Computed values

Within DFT-PBE, RuAg2 (space group Fm-3m) is found to have a Fermi-level density of states of 0.463 states/eV per atom, a spin polarization near E_F of -45.25 % and a largest atomic spin magnetic moment of 1.715 Bohr magnetons.